CdZn7S5Se3 (P3m1), Sb substituting for S (site 2 of 5), 1 in 15; r²SCAN+D4; substitution energy: 3.1 eV
Si7CGe6 (#146), aluminum-for-silicon substitution (Al_Si) (site 2 of 3), site fraction 1/14; HSE06 (remark: doubtful: it includes the strain energy of another functional's geometry); substitution energy: 0.4 eV
Ta4GaTe4Se4 (#216), aluminum-for-gallium substitution (Al_Ga), site fraction 1/4; r2SCAN; substitution energy: -0.3 eV
Ba2CaPt7Al2 (#12), gallium-for-aluminum substitution (Ga_Al), site fraction 1/6; PBEsol; substitution energy: 0.5 eV
NiCu8Al3 (#5), gold-for-copper substitution (Au_Cu) (site 5 of 5), site fraction 1/32; vdW-DF2 (remark: doubtful: it includes the strain energy of another functional's geometry); substitution energy: 0.2 eV
GaAs, ruthenium-for-gallium substitution (Ru_Ga), site fraction 1/16; MACE-MPA-0 (machine-learned potential); substitution energy: 1.8 eV
Zr5Sn3Si (#193), arsenic-for-tin substitution (As_Sn), site fraction 1/12; PET-MAD-S 1.6 (machine-learned potential); substitution energy: -0.9 eV
Mg2CuGaSe4 (#121), arsenic-for-selenium substitution (As_Se), site fraction 1/20; HSE06; substitution energy: 2.2 eV
Mg3Nb6O11 (#164), lithium-for-niobium substitution (Li_Nb), site fraction 1/12; r²SCAN+D3(BJ)-ATM; substitution energy: 1.3 eV
SiC (#156), iridium-for-silicon substitution (Ir_Si) (site 5 of 5), site fraction 1/20; TM (remark: doubtful: it includes the strain energy of another functional's geometry); substitution energy: 4.7 eV
LaGa (#15), lead-for-gallium substitution (Pb_Ga), site fraction 1/14; PBEsol; substitution energy: 0.0 eV
HfSn3S4Se4 (#1), bromine-for-sulfur substitution (Br_S) (site 1 of 3), site fraction 1/12; HSE06+D3(BJ); substitution energy: -0.2 eV
SbS2, bismuth-for-sulfur substitution (Bi_S) (next to 1 Sb) in a sheet, site fraction 1/20; LDA (remark: doubtful: it includes the strain energy of another functional's geometry); substitution energy: 2.6 eV
kotulskite (PdTe) (#194), chlorine-for-tellurium substitution (Cl_Te), site fraction 1/16; HSE06; substitution energy: 0.3 eV
In3Ga3SSe5, germanium-for-gallium substitution (Ge_Ga) (next to 1 In, 2 S and 1 Se) in a sheet, site fraction 1/9; r2SCAN (remark: doubtful); substitution energy: 1.7 eV
Ti5Ge3 (#162), indium-for-germanium substitution (In_Ge), site fraction 1/18; HSE06; substitution energy: 2.1 eV
CaLaFeSnO6 (#7), chlorine-for-oxygen substitution (Cl_O) (site 6 of 6), site fraction 1/24; N12 (remark: not the ground state; doubtful: it includes the strain energy of another functional's geometry); substitution energy: 2.5 eV
Nb3W2Mo4 (P-3m1), Ag substituting for Mo (next to 4 Nb and 4 W), 1 in 16; HSE06; substitution energy: 2.5 eV
chalcopyrite MgSiAs2, rhodium-for-magnesium substitution (Rh_Mg), site fraction 1/16; PBEsol; substitution energy: 2.0 eV
beta-GaS, zinc-for-sulfur substitution (Zn_S), site fraction 1/16; rVV10; substitution energy: 3.2 eV
Pt5GaBi (P4/mmm), Sb substituting for Bi, 1 in 4; PBEsol; substitution energy: -0.8 eV
YPt2Al3 (#164), zinc-for-aluminum substitution (Zn_Al), site fraction 1/27; PET-OMat-S (machine-learned potential); substitution energy: 0.5 eV
tetradymite-type Bi2Te2Se (R-3m), O substituting for Se, 1 in 7; HSE06+D3(BJ); substitution energy: 0.1 eV
Zr3Zn3N (Fd-3m), Hf substituting for Zr, 1 in 12; WC (remark: doubtful: it includes the strain energy of another functional's geometry); substitution energy: 0.1 eV
Mg2CdHgSe4 (#156), lithium-for-cadmium substitution (Li_Cd), site fraction 1/4; PBEsol; substitution energy: 0.0 eV
stannite Cu2HgSnSe4, magnesium-for-tin substitution (Mg_Sn), site fraction 1/4; r²SCAN-L; substitution energy: -1.1 eV
Sr3ScTa2O9 (#164), potassium-for-strontium substitution (K_Sr) (site 2 of 2), site fraction 1/6; PBEsol; substitution energy: 0.8 eV
TaPd (#129), manganese-for-tantalum substitution (Mn_Ta), site fraction 1/16; r2SCAN; substitution energy: 0.3 eV
Cs3Li3As2 (#166), tellurium-for-arsenic substitution (Te_As), site fraction 1/8; SevenNet-l3i5 (machine-learned potential); substitution energy: -1.4 eV
Ti5Pt3 (#65), palladium-for-platinum substitution (Pd_Pt) (next to 4 Pt and 8 Ti), site fraction 1/12; PBEsol; substitution energy: 0.7 eV
HfNi2Si2 (#139), indium-for-silicon substitution (In_Si), site fraction 1/10; PET-MAD-S 1.6 (machine-learned potential); substitution energy: 2.4 eV
cubic Hf3N4 (I-43d), Ir substituting for Hf, 1 in 12; HSE06 (remark: doubtful: it includes the strain energy of another functional's geometry); substitution energy: 7.5 eV